Calculated properties

When a Ga dangling bond (backed by three N) with added NH2 near the interface of Al2SiO5 on GaN(0001) (0.8 Å into the GaN from interface 1, the Ga face, (0001), of GaN against Al2SiO5) is calculated with HISS (remark: one site in one model; the site was built around H, so may be tight; a lower structure may be missing; the passivant also bonds to other atoms; its depth differs with its charge; not checked against measurements), the ΔE_pass vs. N2 and H2 molecules, Fermi level at the GaN midgap (exothermic < 0) is -0.13 eV and the reaction energy for defect + NH3 → passivated defect + 1/2 H2 (negative if exothermic), Fermi level at midgap of GaN is 1.09 eV.
We ran DFT-r2SCAN on an O vacancy with added NH near the interface of HfO2/SiO2 on Si(001) (0.1 Å into the amorphous SiO2 from interface 1, the upper (001) face of Si against SiO2) (remark: one site in one model; not checked against measurements) and found that its passivation energy relative to molecular N2 and H2, E_F at Si mid-gap, negative when exothermic is -1.91 eV and its reaction energy of passivation by NH3 with H2 released (negative if exothermic), E_F at mid-gap of Si is -0.92 eV.
We ran r2SCAN+rVV10 on an S vacancy with added NH near the interface of amorphous SiO2 on single-layer MoS2 (1.5 Å into the monolayer MoS2 from interface 1) (remark: one site in one model; not checked against measurements) and found that its passivation reaction energy (negative if exothermic) exchanging atoms with N2 molecules and H2 molecules (Fermi level at mid-gap of monolayer MoS2) is -2.94 eV and its passivation reaction energy (negative if exothermic) from NH3, releasing H2 (Fermi level at mid-gap of monolayer MoS2) is -1.94 eV.